DFT results

Within r2SCAN on r2SCAN+rVV10 geometries, 2H-stacked WSe2 (P63/mmc) in which rhenium substitutes for 4.17% of the tungsten atoms (impurity density 6.7×10²⁰ cm⁻³) (bulk layered crystal, periodic array of neutral dopants, at the undoped r2SCAN+rVV10 lattice, site symmetry mm2, no spin-orbit coupling) (remark: not checked against measurements; another form is close in energy, and other methods may prefer it) is found to have a computed mean energy of the majority-spin Re d level in the gap (above the valence band edge) of 0.87 eV, a computed bottom of the majority-spin Re d level in the gap (above the valence band edge) of 0.65 eV, a computed top of the majority-spin Re d level in the gap (above the valence band edge) of 0.960 eV, a filling of the majority-spin Re d level in the gap of 97 % and a share on Re of the majority-spin Re d level in the gap of 32 %.